Calculations on the (11-20) surface of Ga5As2Sb3 (space group R3m) (6.4 Å film) with PBE yield an average nearest-neighbour interatomic distance of 2.582 Å, a film thickness t from the outermost nuclear positions of 4.976 Å and a minimum distance between any two atoms of 2.462 Å.
Calculations on In2MgN2 (11-20) (space group R-3m) (8.3 Å thick film) with PBE yield an average nearest-neighbour interatomic distance of 2.166 Å, a film thickness t from the outermost nuclear positions of 6.936 Å and a minimum distance between any two atoms of 2.095 Å.
Calculations on SnSi4C2Ge3 (010) (space group Cm) (7.3 Å thick film) with PBEsol yield an average nearest-neighbour interatomic distance of 2.028 Å, a film thickness t from the outermost nuclear positions of 6.621 Å and a minimum distance between any two atoms of 1.783 Å.
With PBE, we obtain for Al3GaIn2N6 (10-10) (space group P31m) (14.8 Å thick film) an average nearest-neighbour interatomic distance of 1.930 Å, a film thickness t from the outermost nuclear positions of 13.27 Å and a minimum distance between any two atoms of 1.819 Å.
With PBEsol, we obtain for a sheet of Bi4Sb4Se7STe4 an average nearest-neighbour interatomic distance of 2.849 Å, a distance between the outermost atomic planes of 7.213 Å, a lattice parameter a of 8.241 Å, an average distance d_avg from Se to the 3 nearest atoms of 2.830 Å and an average distance d_avg from S to the 3 nearest atoms of 2.678 Å.
With PBEsol, we obtain for NiTiSi (110) (space group F-43m) (3.9 Å thick film) an average nearest-neighbour interatomic distance of 2.259 Å, a film thickness t from the outermost nuclear positions of 1.885 Å and a minimum distance between any two atoms of 2.214 Å.
With PBEsol, we obtain for CuRuWTi (110) (space group P4mm) (6.6 Å thick film) an average nearest-neighbour interatomic distance of 2.528 Å, a film thickness t from the outermost nuclear positions of 4.650 Å and a minimum distance between any two atoms of 2.477 Å.
Calculations on ScYN2 (110) (space group P4/mmm) (9.5 Å thick film) with PBE yield an average nearest-neighbour interatomic distance of 2.251 Å, a film thickness t from the outermost nuclear positions of 7.198 Å and a minimum distance between any two atoms of 2.134 Å.